Within BEEF-vdW, Zr4Pd4Cu4Ga2AlIn [I-42m] (remark: doubtful: it includes the strain energy of another functional's geometry) is found to have an energy of mixing ΔE_mix (reference states: Zr2Pd2Cu2GaAl and Zr2Pd2Cu2GaIn, both in space group P-4m2) of -5.032 meV per atom.